First-principles data

- atomic Cl adsorbed on hydroxylated α-Al2O3(0001), with 15.3 bridging OH per nm², coverage 0.73 per nm²: HSE06-D3//r²SCAN+rVV10 (remark: not checked against measurements) electronic adsorption energy ΔE_ads, exothermic negative -0.94 eV, adsorption energy with respect to 1/2 Cl2(g) 0.37 eV
- bulk MgO in Fm-3m, etch reaction MgO(s) + 2 Hhfac(g) → Mg(hfac)2(g) + H2O(g): ωB97M-V//r²SCAN+rVV10 (remark: only r2SCAN+rVV10 has a lab check's verdict) net reaction energy per atom removed 0.01 eV